DFT results

Mo(110), with half a layer of O in threefold hollows (2×1), C atom (bonded to 3 F and C) of intact adsorbed CF3COOH, coverage 0.89 per nm² by RPBE ΔSCF on r2SCAN+rVV10 geometries (remark: its lab check passed, but had no case like this; at best metastable, as a reacted form is lower) → BE(C 1s) relative to the Fermi edge with single-line experimental calibration 292.04 eV
β-silicon nitride, substitutional Ge on the N site (Ge_N), charge -1, on the N site with 3 Si at 1.73 to 1.74 Å, atom: Ge with 3 Si at 2.16 to 2.21 Å, part of the defect by DFT (r2SCAN) → ground-state Bader charge of Ge -0.69 e
4H-silicon carbide (P63mc, #186), vacancy on the C sublattice (V_C), 4H polytype, charge +1, spin 1/2, on the quasi-cubic site of C, about Cs symmetry, nucleus: C with 4 Si at 1.85 to 1.90 Å, 1.85 Å from the atom with the most spin, mean of 2 alike by r2SCAN on HSE06 geometries (remark: in a test radical the isotropic part was over 25% off the all-electron value) → isotropic HFCC for ¹³C 25.7 MHz, ¹³C anisotropic hyperfine parameter b (A∥ = a + 2b) 3.24 MHz
HfZrO4 (P-1), P on Zr's site, an ordered alloy, with the pure elements as reservoirs by hybrid DFT (HSE06) (remark: a hybrid suits this metal reservoir poorly; not checked against measurements) → formation energy for E_F in the middle of the band gap 6.32 eV, preferred defect charge q with the electron chemical potential at mid-gap 1 e, defect formation energy ΔH_D,q (q = +1, E_F = E_V) 3.60 eV, defect formation energy ΔH_D,q (q = -1, E_F = E_V) 10.04 eV
O3(ads) on clean Pd(111), molecular adsorbate, areal density 0.95 nm⁻² by vdW-DF2 (remark: the same calculation in r2SCAN+rVV10 missed its lab check; at best metastable, as a reacted form is lower in r2SCAN+rVV10) → adsorption energy E_ads (negative = exothermic) -1.81 eV
amorphous HfO2 surface with OH at an areal density of 6.7 nm⁻², C atom (bonded to 3 H and Ga; one of 3 alike) of intact adsorbed GaMe3, coverage 0.84 × 10¹⁴ cm⁻² by HSE06 ΔSCF on r2SCAN+rVV10 geometries (remark: its lab check passed, but had no case like this; one small patch, and a learned potential made the glass) → C 1s BE (vs. E_vac of the adsorbate-free surface, one-point calibration to experiment) 287.50 eV
amorphous WO3 with 4.1 OH per nm² (a model of tungsten's native oxide), reaction O-[C3H9Si]* + MoCl5 → O-MoCl4* + [C3H9Si]Cl at a full inhibitor layer of (dimethylamino)trimethylsilane (bound by SiMe3(NMe2) + H* → SiC3H9* + C2H7N; 2.7 per nm²), 1.46 nm² cell by r2SCAN+rVV10 (remark: not checked against measurements; a surface atom is drawn up, over an unknown barrier; an unconfirmed saddle; one patch of a glass that a learned potential made) → apparent activation energy relative to the separated reactants 1.86 eV, energy barrier with respect to the adsorbed state 2.34 eV
hcp Ru(0001) / 7.2 C atoms per nm² / CsCl-type RuAl(110) junction, ordered bottom → top, 15:8 lateral supercell, strained ≤2%, close-packed directions in parallel by RPBE (remark: the same calculation in r2SCAN missed its lab check; an idealized interface) → interface-stack work of separation, weakest plane 3.14 J m⁻²
amorphous Zn2SiO4, reaction Zn-O + H2O → Zn-OH + H-O of one molecule with one Zn-O bond, mean over 3 typical bonds by r2SCAN on r2SCAN+rVV10 geometries (remark: the same calculation in r2SCAN+rVV10 missed its lab check on reaction energies; a learned potential made the glass; the search is unsure in glasses with a metal; many such bonds gave no path; at some sites the attacked bond doesn't fully break; at some sites it includes a lasting rearrangement of the glass) → energy of the product minus that of the free molecule plus the empty glass 0.53 eV
stepped silicon (001)-(2×1) surface, rebonded SB edge structure, all other surface sites capped by H, reaction SiCl4(g) → SiCl3* + Cl* (dissociative adsorption) at the two atoms of the upper terrace's last dimer (bare Si and bare Si), in-plane supercell area 4.73 nm² by transition-state theory on HSE06-D3(BJ)//r2SCAN+rVV10 (remark: r2SCAN+rVV10 missed its lab check on barriers; a barrierless path may exist) → log10 of the surface reaction rate constant in s⁻¹, starting from the adsorbed state, at 800 °C 10.3, log10 of the surface reaction rate constant in s⁻¹, starting from the adsorbed state, at 1000 °C 10.6
Ni(CH3NC(CH3)NCH2) adsorbed on Ni/Si-terminated NiSi(111) by RPBE//rev-vdW-DF2 (remark: the same calculation in rev-vdW-DF2 missed its lab check) → formation energy ΔE_f with respect to solid nickel and gaseous CH4, NH3 and H2 3.94 eV
amorphous MoO3 with 4.1 OH/nm² (model of the native oxide on Mo), inhibitor layer of butylphosphonic acid (bound by BuPO3H2 + OH* → PC4H10O3* + H2O), in-plane cell area 1.46 nm² by r2SCAN+rVV10 (remark: this method missed its lab check on layers' densities and losses; one patch of a glass that a learned potential made; sensitive to the site; some protons have moved) → full-layer coverage, until sites run out or further molecules gain over 0.5 eV less than the first 3.4 molecules per nm²
sublimation 1/2 Y2(C2H12B2N)6(s) → YB6C6H36N3(g) (C2H12B2N has SMILES [BH3-][N+]([BH3-])(C)C), molecular crystal, space group Pna21, 4 formula units per primitive cell by r2SCAN-D4//rev-vdW-DF2 (remark: the same calculation in rev-vdW-DF2 missed its lab check on differences between like compounds) → ΔE_sub (static, no vibrations) 184.7 kJ mol⁻¹, enthalpy of sublimation at 298 K, estimated as the static sublimation energy minus 2RT 179.8 kJ mol⁻¹
thermal ALD of NiSi2 on Si-terminated NiSi2(111) from Ni(dmap)2, then SiH2I2, doses: 10 Pa for 2 s then 100 Pa for 10 s, with 5 s purges, dmap: 1-dimethylamino-2-propoxide by a mean-field microkinetic model on RPBE//rev-vdW-DF2 (worse than guessing on published processes) (remark: this model missed its lab check; growth from the precursor alone may be false; the model has no sink for the precursor's carbon, so any that stays limits growth; saturation is unsure, as dense layers rebuild the surface; no growth of NiSi2; that may be false, as this functional puts deposition too far uphill) → net Ni GPC at 100 °C 0.00 atoms/nm², net Si GPC at 100 °C 0.00 atoms/nm², net Ni GPC at 200 °C 0.00 atoms/nm², net Si GPC at 200 °C 0.00 atoms/nm², net Ni GPC at 300 °C 0.00 atoms/nm², net Si GPC at 300 °C 0.00 atoms/nm²
InGaZnO4 (IGZO) (P2/m, #10), substitutional Ag on the Ga site (Ag_Ga), Ga and Zn ordered in rows, charge +1, spin 1/2, about Cs symmetry, nucleus: Ag with 5 O at 1.97 to 2.25 Å, part of the defect, 2.25 Å from the atom with the most spin by DD-PBE0 on HSE06 geometries (remark: transition-metal guests' couplings missed their lab check; the orbital term is left out, and may be large) → anisotropic ¹⁰⁷Ag hyperfine constant b (A_∥ = a + 2b) -12.0 MHz
gas-phase dissociative ionization e⁻ + Ru(C6H6)(cod) → Ru(cod) + C6H6⁺ + 2 e⁻, cod: 1,5-cyclooctadiene by r2SCAN-D4//ωB97X-D3(BJ) (remark: not checked against measurements) → 0 K thermochemical threshold energy 11.46 eV
3-layer stack of BN in Ab Ca Ab stacking, stacking read from the bottom up, capitals denote anions, doped in a symmetric double-gate geometry, carrier temperature 300 K, ions clamped, steps taken as upper minus lower vacuum after extrapolating each to halfway between the outermost atomic planes by rev-vdW-DF2 (remark: the same calculation in r2SCAN+rVV10 missed its lab check) → electrostatic potential step at p = 3×10¹³ cm⁻² 0.0 mV, electrostatic potential step at p = 1×10¹³ cm⁻² 0.0 mV, electrostatic potential step at p = 0.3×10¹³ cm⁻² 0.0 mV, potential step at charge neutrality 0.0 mV
one added water molecule (whole or as two hydroxyls) in amorphous In-Zn oxide (In:Zn = 1:2), Fermi level at the conduction band minimum, against water vapour by HSE06 (relaxed in HSE06) (remark: a learned potential made the glass; not checked against measurements, and a related check on crystals missed; without dispersion) → standard deviation over sites beside voids of the formation energy (charge 0, as two hydroxyls) 0.35 eV, standard deviation over sites beside voids of the formation energy (charge 0, as a whole molecule) 0.28 eV
gaseous GaCl3(OMe2)⁺, doublet, cation of: trichloro(dimethyl ether)gallium by ωB97X-D3(BJ) → largest Cl–Ga–O bond angle 111 °
gaseous BF3(OMe2), name: (dimethyl ether)trifluoroboron by ωB97X-D3(BJ) → energy of zero-point vibrations 2.609 eV
interstitial hydrogen in amorphous indium gallium zinc oxide (In:Ga:Zn = 2:3:1), 174-atom supercell, sample 2 by HSE06 (relaxed in HSE06) (remark: a learned potential made the glass; not checked against measurements; the RPA puts such levels lower in energy) → conduction band minimum minus the (+1/-1) transition level from the lowest formation energy over sites in each charge state (only the hydride included for -1) -0.84 eV, +1/-1 transition level depth below the conduction band edge, from the global-minimum site of each charge state -0.51 eV
gas-phase reaction between MoO2Cl2 and H2 yielding the addition product MoH(O)(OH)Cl2 by ωB97X-D3(BJ) → singlet TS entropy relative to isolated reactants (T = 298 K, p = 1 bar) -111.4 J/(mol K), zero-point energy of the singlet transition state relative to the separated reactants 10.5 kJ mol⁻¹
Sc-doped layered hexagonal GaN (16.7% of cation sites, layers held flat), -2% biaxial strain relative to the wurtzite phase's (0001) plane, one Ga40Sc8N48 SQS cell by DFT (PBEsol) (remark: not checked against measurements) → cell length a 3.173 angstrom, cell length c 5.337 angstrom
wet-etch step in which aqueous HF2⁻ breaks the Si-H bond in silicon native oxide (modeled as the cluster Si(OSiH3)2(SiH3)-H), 1 M etchant, 3 more waters treated explicitly, associative channel by ωB97M-V/C-PCM//B3LYP-D4 (remark: this method missed its lab check) → product-complex free energy at 25 °C, referenced to the free reactants -96.3 kJ mol⁻¹